First-principles data

crystal & space group & method & V/N [Å3/atom] \\
\hline
Be$_{2}$MgP$_{2}$ & P-3m1 & r²SCAN+rVV10 & 14.2 \\
Cu$_{2}$MnS$_{3}$ & Fdd2 & r²SCAN & 18.2 \\